Computed values

DFT (r2SCAN) gives nickel dissolved at low concentration in ordered W0.75Mo0.25 in Fm-3m a nickel heat of solution of 1.19 eV, an enthalpy of solution of Ni at saturation of 1.28 eV and a relaxation volume of the Ni solute of -4.1 Å^3.
DFT (PBEsol) predicts that nickel dissolved at low concentration in Nb3Ta2C4 in C2/m has a nickel heat of solution of 1.69 eV, an enthalpy of solution of Ni at saturation of 2.04 eV and a relaxation volume of the Ni solute of 7.3 Å^3.